| Compound | System | Theory | Remark | C_Q (e²qQ/h) of ¹⁷O [MHz] |
|---|---|---|---|---|
| low-density amorphous InGaZnO$_4$ (5.53 g/cm³) | O atom (bonded to 1 In, 2 Ga and 1 Zn at 1.90 to 2.24 Å), pristine structure from quench run 1 | LAK on r2SCAN geometries | such values missed their lab check; a learned potential made the glass | 2.16 |